Within HSE06 with spin–orbit coupling, free carriers (electrons) in Ag<sub>2</sub>W<sub>2</sub>O<sub>7</sub> (P-1, #2) is found to have a Seebeck coefficient at 300 K (doping 1e+18 per cm³) of -638 μV/K, a Seebeck coefficient at 300 K (doping 1e+19 per cm³) of -439 μV/K, a Seebeck coefficient at 300 K (doping 1e+20 per cm³) of -243 μV/K and a Seebeck coefficient at 300 K (doping 1e+21 per cm³) of -66 μV/K.
Within r2SCAN with spin–orbit coupling, p-type transport in SrCaMgAs<sub>2</sub> (Cmc2<sub>1</sub>, #36) is found to have a Seebeck coefficient at 900 K (doping 1e+18 per cm³) of 586 μV/K, a Seebeck coefficient at 900 K (doping 1e+19 per cm³) of 390 μV/K, a Seebeck coefficient at 900 K (doping 1e+20 per cm³) of 210 μV/K and a Seebeck coefficient at 900 K (doping 1e+21 per cm³) of 93 μV/K.